DFT results

The reaction O-H* + HfCl4 → O-HfCl3* + HCl at a full inhibitor layer of (dimethylamino)dimethyl(octyl)silane (bound by SiMe2(nOct)(NMe2) + H* → SiC10H23* + C2H7N; 2.8 per nm²) on amorphous SiO2 film surface with an areal OH density of 4.1/nm² (1.45 nm² surface unit cell) was studied in r2SCAN+rVV10 (remark: not checked against measurements; one patch of a glass that a learned potential made; the slab has a lower form), where its transition-state energy referenced to the reactants at infinite separation equals 1.50 eV, its activation energy E_a referenced to the adsorbed state equals 2.15 eV, its inhibitor-induced shift in transition-state energy (inhibited minus uninhibited surface, each at its best site) equals 2.23 eV, its reaction energy with the products still adsorbed, referenced to the separated reactants equals 1.39 eV and its ΔE, separated reactants → separated products equals 0.98 eV.